With HSE, we obtain for gallium sesquisulfide (Cmc21) a calculated minimum direct energy gap of 2.73 eV and a calculated band gap with SOC of 2.66 eV. Experimentally, Ga2S3 (Cc) has a band gap of 3.2 eV and a band gap of 2.8 eV.

With HSE, we obtain for TlBaTeBr (R-3m) a calculated minimum direct energy gap of 2.38 eV, a calculated band gap with SOC of 1.98 eV and a calculated SOC-corrected minimum direct gap of 2.01 eV.

With HSE, we obtain for K3AgCo2Br8 (P-3m1) a calculated minimum direct energy gap of 3.49 eV.

With HSE, we obtain for C2H4AgN3S2 (P21/c) a calculated minimum direct energy gap of 3.73 eV and a calculated band gap with SOC of 3.71 eV.

Calculations on MgNb2S4 (Pnnm) with GW (G0W0 from r2SCAN) yield a calculated minimum direct energy gap of 1.43 eV, a quasiparticle renormalization factor Z at the VBM of 0.75, a renormalisation factor Z at the conduction-band minimum of 0.76, a calculated band gap with SOC of 0.96 eV and a calculated SOC-corrected minimum direct gap of 1.38 eV.

Calculations on Sr7HfN6 (Pbcn) with HSE yield a calculated minimum direct energy gap of 2.04 eV, a calculated band gap with SOC of 2.04 eV and a calculated SOC-corrected minimum direct gap of 2.04 eV.

Calculations on TlErCdCl6 (P-31c) with HSE (remark: 4f levels left out) yield a calculated minimum direct energy gap of 4.70 eV, a calculated band gap with SOC of 4.65 eV and a calculated SOC-corrected minimum direct gap of 4.65 eV.

With HSE, we obtain for Li4Mn5O10 (P-1) a calculated minimum direct energy gap of 2.72 eV.

With r2SCAN+rVV10, we obtain for BaPoS3 (Pnma) a calculated minimum direct energy gap of 2.50 eV and a calculated band gap with SOC of 1.71 eV.

Calculations on RuSe2Br6 (C2/m) with HSE yield a calculated minimum direct energy gap of 2.28 eV and a calculated band gap with SOC of 1.92 eV.

With r2SCAN+rVV10, we obtain for C24H12B2N4S4 (P-1) a calculated minimum direct energy gap of 0.63 eV.

With GW (G0W0 from r2SCAN), we obtain for Zn2GeTe4 (I-42m) a calculated minimum direct energy gap of 1.80 eV, a quasiparticle renormalization factor Z at the VBM of 0.77, a renormalisation factor Z at the conduction-band minimum of 0.78, a calculated band gap with SOC of 1.13 eV and a calculated SOC-corrected minimum direct gap of 1.54 eV.